DFT results

[PBEsol] Mn2FeNi (I-4m2), (100) surface, 7.0 Å film (remark: doubtful): surface energy = 3.37 J/m²
[LDA] NiSbTe (0 0 1) (P213), 12.5 Å thin film (remark: doubtful: it includes the strain energy of another functional's geometry): surface energy = 0.70 J/m²
[HSE06] Ba2PtAl (11-20) (R3m), 8.9 Å thin film (remark: doubtful: it includes the strain energy of another functional's geometry): surface energy = 0.45 J/m²
[HSE06] AlB2As3 (1 0 0) (I-4m2), 3.5 Å thin film (remark: doubtful: it includes the strain energy of another functional's geometry): surface energy = 0.68 J/m²
[HSE06] Si2CSn (1 0 0) (Fmm2), 16.5 Å thin film (remark: doubtful: it includes the strain energy of another functional's geometry): surface energy = 1.04 J/m²
[PET-MAD-S 1.6 (machine-learned potential)] NaCl-type radium oxide (1 1 0), 22.1 Å thin film: surface energy = 0.57 J/m²
[r2SCAN] SrSi2-type barium disilicide (0 0 1), 11.7 Å thin film: surface energy = 0.79 J/m²
[WC] SrSc4Ni5 (1 1 0) (P4/mmm), 4.5 Å thin film (remark: doubtful: it includes the strain energy of another functional's geometry): surface energy = 1.28 J/m²